molybdenum diarsenide [C2/m, no. 12], +1.2% equibiaxial strain in (001) / DFT-LDA / density of states within about 0.2 eV of the Fermi energy 0.409 states/eV per atom
CsCl-type cobalt monosilicide [Pm-3m, no. 221], ε_[111] = +0.5%, uniaxial / PBEsol+SOC / density of states within about 0.2 eV of the Fermi energy 0.901 states/eV per atom / maximum spin magnetic moment on a single atom 0.475 μ_B / maximum absolute m_orb over all atomic sites 0.012 μ_B
MoVNb2 [P4/mmm, no. 123] / HSE12s / density of states within about 0.2 eV of the Fermi energy 0.992 states/eV per atom / average Fermi velocity 5.238 10⁵ m/s / C11 324.9 GPa / C12 179.8 GPa / C13 156.6 GPa / C33 298.1 GPa
TaVNi6 [Pmm2], +3.6% biaxial strain in the (010) plane / DFT (PBEsol) / density of states within about 0.2 eV of the Fermi energy 0.769 states/eV per atom / E_strained − E_unstrained 38.15 meV/atom / direction-averaged in-plane stress σip (positive for tension) 14.43 GPa
Cu4CaAs2 [R-3m, no. 166] / DFT-LDA / density of states within about 0.2 eV of the Fermi energy 0.200 states/eV per atom
Al2CuPd6 [Fmmm, no. 69] / HSE06 hybrid DFT / density of states within about 0.2 eV of the Fermi energy 0.248 states/eV per atom
NiAs-type TiTe [P63/mmc], at 4.5 GPa / HSE06 hybrid DFT / density of states within about 0.2 eV of the Fermi energy 0.384 states/eV per atom / average Fermi velocity 2.833 10⁵ m/s
MoV3Nb2 [R-3m, no. 166], -2% equibiaxial strain in (0001) / mBEEF (remark: doubtful: the average over energy may be far from the value at the Fermi level itself, and can even change the other way) / density of states within about 0.2 eV of the Fermi energy 0.720 states/eV per atom
Ga6AgBa [P4/mmm, no. 123] / DFT (PBEsol) (remark: doubtful) / density of states within about 0.2 eV of the Fermi energy 0.332 states/eV per atom
Ru2CaSrO6 [P4/mmm, no. 123] / mTASK / density of states within about 0.2 eV of the Fermi energy 0.208 states/eV per atom / spin polarization near the Fermi level -58.97 % / maximum spin magnetic moment on a single atom 1.600 μ_B
ZnIrCrTi [F-43m, no. 216], under uniaxial strain of -3% in the [001] direction, other dimensions fixed / r²SCAN-L / density of states within about 0.2 eV of the Fermi energy 0.227 states/eV per atom / average Fermi velocity 2.149 10⁵ m/s / spin polarization near the Fermi level -38.93 % / maximum spin magnetic moment on a single atom 3.039 μ_B / uniaxial tensile stress (negative in compression) -8.178 GPa
Ni7Re [Fm-3m, no. 225] / LDA (VWN) / density of states within about 0.2 eV of the Fermi energy 1.659 states/eV per atom / spin polarization near the Fermi level -10.70 % / maximum spin magnetic moment on a single atom 0.256 μ_B
Nb2Ta2SiC2 [R3m, no. 160], +1.2% equibiaxial strain in (0001) / r2SCAN meta-GGA / density of states within about 0.2 eV of the Fermi energy 0.548 states/eV per atom / direction-averaged in-plane stress σip (positive for tension) 3.140 GPa
Ti2AlN [P63/mmc], -0.8% uniaxial strain along [0001] / DFT-LDA / density of states within about 0.2 eV of the Fermi energy 0.461 states/eV per atom
titanium(IV) telluride [P6_3mc, no. 186] / r²SCAN+D3(BJ) / density of states within about 0.2 eV of the Fermi energy 0.434 states/eV per atom
Ta4HfN4 [I4/m, no. 87] / r2SCAN meta-GGA / density of states within about 0.2 eV of the Fermi energy 0.400 states/eV per atom
PtSnNbS6 [R3, no. 146] / HSE06 hybrid DFT / density of states within about 0.2 eV of the Fermi energy 0.299 states/eV per atom
blue gold (In2Au), +1.5% equibiaxial strain in (110) / TM / density of states within about 0.2 eV of the Fermi energy 0.342 states/eV per atom / average Fermi velocity 11.60 10⁵ m/s / E_strained − E_unstrained 2.606 meV/atom / direction-averaged in-plane stress σip (positive for tension) 1.422 GPa
GaFe2 [P-3m1, no. 164] / DFT-LDA / density of states within about 0.2 eV of the Fermi energy 0.689 states/eV per atom / average Fermi velocity 3.948 10⁵ m/s / spin polarization near the Fermi level -25.11 % / maximum spin magnetic moment on a single atom 2.021 μ_B
Pt3Pd2Co4Fe [Pmm2, no. 25], P = 15 GPa / DFT (PBEsol) / density of states within about 0.2 eV of the Fermi energy 1.022 states/eV per atom / spin polarization near the Fermi level -61.93 % / maximum spin magnetic moment on a single atom 2.818 μ_B
AlPtMn6 [Pm-3, no. 200] / DFT (PBEsol) / density of states within about 0.2 eV of the Fermi energy 1.386 states/eV per atom / spin polarization near the Fermi level 39.86 % / Hill shear modulus 82.34 GPa / polycrystalline Young's modulus (Hill) 223.2 GPa / C11 447.1 GPa / C12 162.2 GPa
MoTi5Si2 [P-4m2, no. 115] / DFT-LDA / density of states within about 0.2 eV of the Fermi energy 1.399 states/eV per atom
AlB2N2P [Imm2, no. 44] / mTASK / density of states within about 0.2 eV of the Fermi energy 0.104 states/eV per atom
Ti4O5 [I4/m, no. 87], under uniaxial strain of +3% in the [001] direction, other dimensions fixed / DFT (PBEsol) / density of states within about 0.2 eV of the Fermi energy 0.406 states/eV per atom / E_strained − E_unstrained 12.82 meV/atom / uniaxial tensile stress (negative in compression) 13.22 GPa
CuLi8 [I4/mmm] / DFT (PBEsol) / density of states within about 0.2 eV of the Fermi energy 0.467 states/eV per atom
GeSi7C2 [Imm2], +1.5% shear strain between [010] and [001] / HSE12s / density of states within about 0.2 eV of the Fermi energy 0.043 states/eV per atom / E_strained − E_unstrained 1.260 meV/atom / σ_shear 1.724 GPa
SnCo [C2/m, no. 12] / r2SCAN meta-GGA / density of states within about 0.2 eV of the Fermi energy 0.692 states/eV per atom
AuPd2V [R-3m, no. 166] / HSE06 hybrid DFT / density of states within about 0.2 eV of the Fermi energy 0.678 states/eV per atom / average Fermi velocity 5.430 10⁵ m/s
Ga3PdPt2LaCa2 [Amm2, no. 38], P = 9 GPa / HSE12 / density of states within about 0.2 eV of the Fermi energy 0.387 states/eV per atom
Ga4NAs3 [Cm, no. 8], P = 5 GPa / DFT (PBEsol) / density of states within about 0.2 eV of the Fermi energy 0.057 states/eV per atom
Ga2AuRuLa [P4/nmm, no. 129] / WC / density of states within about 0.2 eV of the Fermi energy 0.749 states/eV per atom
Rh4Fe [R-3m], at 12 GPa / DFT-LDA / density of states within about 0.2 eV of the Fermi energy 1.273 states/eV per atom / spin polarization near the Fermi level 1.34 % / maximum spin magnetic moment on a single atom 2.283 μ_B